Calculated properties

One Kr atom in densified amorphous SiO2 (at one cell's bottleneck, in a ring of 8 Si and 8 O atoms, centred 1.84 Å from the nearest atom of the undisturbed glass, closest contact Kr to O 2.57 Å) was studied in rev-vdW-DF2 on r²SCAN+rVV10 geometries (remark: not checked against measurements; the glass is a bond-switching model), where its permeation activation energy EP (maximum along the most favorable pathway through the glass, measured from the free gas) equals 2.24 eV and its migration energy Em (deepest site to the peak of the lowest-barrier path across the glass) equals 2.34 eV.